DFT results

With r2SCAN+rVV10, we obtain for polar orthorhombic (Pca21) HfO2 with Sr on 6.25% of the cation sites and Nb on 12.5% of the cation sites (stress-free, one quasi-random Hf26Nb4Sr2O64 cell, single domain, axis 1 the long one and 3 along the polarization as counted from fluorite) (remark: not checked against measurements) an elastic modulus C11 of 333 GPa, an elastic modulus C22 of 378 GPa, an elastic modulus C33 of 389 GPa, an elastic modulus C23 of 130 GPa, an elastic modulus C13 of 106 GPa and an elastic modulus C12 of 129 GPa.
With LDA, we obtain for polar orthorhombic (Pca21) HfO₂ with Al on 3.12% of the cation sites and P on 3.12% of the cation sites (σ = 0, Hf₃₀AlPO₆₄ SQS (one configuration), monodomain, direction 1 = longest axis, direction 3 = +P defined from the fluorite structure) (remark: not checked against measurements; a more distorted form of the stress-free polar phase is lower) an elastic modulus C11 of 368 GPa, an elastic modulus C22 of 374 GPa, an elastic modulus C33 of 381 GPa, an elastic modulus C23 of 135 GPa, an elastic modulus C13 of 122 GPa and an elastic modulus C12 of 144 GPa.
With LDA, we obtain for polar orthorhombic (Pca21) Hf0.5Zr0.5O2 with Al on 12.5% of the cation sites and Mo on 6.25% of the cation sites (stress-free, one quasi-random Hf13Zr13Al4Mo2O64 cell, single domain, axis 1 the long one and 3 along the polarization as counted from fluorite) (remark: not checked against measurements) an elastic modulus C11 of 283 GPa, an elastic modulus C22 of 338 GPa, an elastic modulus C33 of 353 GPa, an elastic modulus C23 of 103 GPa, an elastic modulus C13 of 75 GPa and an elastic modulus C12 of 99 GPa.
With HSE, we obtain for polar o-phase HfO₂ (Pca2_1) doped with Mg on 3.12% of cation sites, with 1.56% of the O sites vacant for charge compensation and a further 3.12% vacant uncompensated (σ = 0, Hf₃₁MgO₆₁ SQS (one configuration), monodomain, direction 1 = longest axis, direction 3 = +P defined from the fluorite structure) (remark: not checked against measurements) an elastic modulus C11 of 349 GPa, an elastic modulus C22 of 393 GPa, an elastic modulus C33 of 390 GPa, an elastic modulus C23 of 128 GPa, an elastic modulus C13 of 101 GPa and an elastic modulus C12 of 134 GPa.
Calculations on polar orthorhombic (Pca21) Hf₀.₅Zr₀.₅O₂ with Ho on 12.5% of the cation sites and compensating vacancies on 3.12% of the O sites (σ = 0, Hf₁₄Zr₁₄Ho₄O₆₂ SQS (one configuration), monodomain, direction 1 = longest axis, direction 3 = +P defined from the fluorite structure) with LDA (remark: not checked against measurements) yield an elastic modulus C11 of 353 GPa, an elastic modulus C22 of 393 GPa, an elastic modulus C33 of 395 GPa, an elastic modulus C23 of 143 GPa, an elastic modulus C13 of 134 GPa and an elastic modulus C12 of 161 GPa.
With GGA-PBEsol, we obtain for polar orthorhombic (Pca21) Hf₀.₇₅Zr₀.₂₅O₂ with Al on 6.25% of the cation sites and compensating vacancies on 1.56% of the O sites (σ = 0, Hf₂₃Zr₇Al₂O₆₃ SQS (one configuration), monodomain, direction 1 = longest axis, direction 3 = +P defined from the fluorite structure) (remark: not checked against measurements) an elastic modulus C11 of 321 GPa, an elastic modulus C22 of 376 GPa, an elastic modulus C33 of 383 GPa, an elastic modulus C23 of 128 GPa, an elastic modulus C13 of 97 GPa and an elastic modulus C12 of 127 GPa.
Calculations on polar orthorhombic (Pca21) Hf₀.₅Zr₀.₅O₂ with Al on 6.25% of the cation sites and H on 3.12% of the anion sites (σ = 0, Hf₁₅Zr₁₅Al₂O₆₂H₂ SQS (one configuration), monodomain, direction 1 = longest axis, direction 3 = +P defined from the fluorite structure) with r2SCAN+rVV10 (remark: not checked against measurements) yield an elastic modulus C11 of 354 GPa, an elastic modulus C22 of 390 GPa, an elastic modulus C33 of 388 GPa, an elastic modulus C23 of 132 GPa, an elastic modulus C13 of 109 GPa and an elastic modulus C12 of 139 GPa.
Calculations on polar orthorhombic (Pca21) ZrO2 with Zn on 3.12% of the cation sites and compensating vacancies on 1.56% of the O sites ((001) film at +2% biaxial strain, one quasi-random Zr31ZnO63 cell, single domain, axis 1 the long one and 3 along the polarization as counted from fluorite) with GGA-PBEsol (remark: not checked against measurements) yield an elastic modulus C11 of 239 GPa, an elastic modulus C22 of 335 GPa, an elastic modulus C33 of 330 GPa, an elastic modulus C23 of 106 GPa, an elastic modulus C13 of 75 GPa and an elastic modulus C12 of 73 GPa.
With r²SCAN, we obtain for wz-Zn₀.₆₇Mg₀.₃₃O alloyed with Se at an anion fraction of 4.17% (single-domain, fully relaxed Zn₃₂Mg₁₆O₄₆Se₂ supercell, one special quasi-random structure) (remark: not checked against measurements) an elastic modulus C11 of 198 GPa, an elastic modulus C12 of 113 GPa, an elastic modulus C13 of 100 GPa, an elastic modulus C33 of 186 GPa and an elastic modulus C44 of 43 GPa.